Calculations on gaseous Hf(iPr)(NMe2)3 (name: tris(dimethylamido)(isopropyl)hafnium) with ωB97M-V//ωB97X-D3(BJ) (remark: not checked against measurements; the ion is at best metastable) yield an adiabatic electron affinity of -0.69 eV and an anion vertical detachment energy of 0.26 eV.
Calculations on gaseous GeH2(hmds) (name: (bis(trimethylsilyl)amido)dihydridogermanium) with ωB97M-V//ωB97X-D3(BJ) (remark: not checked against measurements) yield an adiabatic electron affinity of 1.98 eV.
With CCSD(T)//ωB97X-D3(BJ), we obtain for gaseous CuCl(PMe3) (name: chloro(trimethylphosphine)copper) (remark: not checked against measurements; the ion is at best metastable; a dipole-bound anion wouldn't show in this basis) an adiabatic electron affinity of -0.62 eV.
Calculations on gaseous c-C4H3F5 (name: 1,1,2,2,3-pentafluorocyclobutane) with CCSD(T)//ωB97X-D3(BJ) (remark: not checked against measurements; the ion is at best metastable) yield an adiabatic electron affinity (the anion is much stretched) of -0.46 eV and an anion vertical detachment energy (the anion is much stretched) of 2.66 eV.
With r2SCAN-D4//ωB97X-D3(BJ), we obtain for gaseous MoO (name: molybdenum monoxide) (remark: a ground state's spin is unsure) an adiabatic electron affinity of 0.88 eV.
With ωB97M-V//ωB97X-D3(BJ), we obtain for gaseous Ta(O)H (name: hydridooxotantalum) (remark: not checked against measurements; a ground state's spin is unsure; lacks much of the ion's spin-orbit lowering) an adiabatic electron affinity of 1.37 eV.
With B2GP-PLYP-D3(BJ)//ωB97X-D3(BJ), we obtain for gaseous W(CO)(N2) (name: carbonyl(dinitrogen)tungsten) (remark: not checked against measurements; a ground state's spin is unsure; this method's vertical and adiabatic electronic energies are in an impossible order, so at least one is poor) an adiabatic electron affinity of 1.99 eV.
With CCSD(T)//ωB97X-D3(BJ), we obtain for gaseous Ni(CO)4 (name: tetracarbonylnickel) (remark: the ion is at best metastable) an adiabatic electron affinity of -0.13 eV.
Calculations on gaseous Cr(C2H4)(CO)5 (name: pentacarbonyl(ethylene)chromium) with B2GP-PLYP-D3(BJ)//ωB97X-D3(BJ) (remark: not checked against measurements; spin-contaminated) yield an adiabatic electron affinity (the anion is in loosely held pieces) of 0.50 eV and an anion vertical detachment energy (the anion is in loosely held pieces) of 2.06 eV.
Calculations on gaseous ScCp(SH) (name: (cyclopentadienyl)(sulfanyl)scandium) with ωB97M-V//ωB97X-D3(BJ) (remark: not checked against measurements; a ground state's spin is unsure) yield an adiabatic electron affinity of 0.64 eV.
With CCSD(T)//ωB97X-D3(BJ), we obtain for gaseous MgH(NEt2) (name: (diethylamido)hydridomagnesium) (remark: not checked against measurements; the ion is at best metastable) an adiabatic electron affinity of 0.14 eV and an anion vertical detachment energy of 0.88 eV.
Calculations on gaseous SbH(tBu)2 (name: bis(tert-butyl)hydridoantimony) with PBE0-D3(BJ)//ωB97X-D3(BJ) (remark: not checked against measurements; the ion is at best metastable) yield an adiabatic electron affinity of -0.32 eV and an anion vertical detachment energy of 0.59 eV.